Computed values

formula	space group	method	result
FeP2S2	P2_1/c, no. 14	HSE06	computed direct gap Eg^dir 2.07 eV
BaZrSe3	P-1	r2SCAN+rVV10	heat of formation -1.9 eV/atom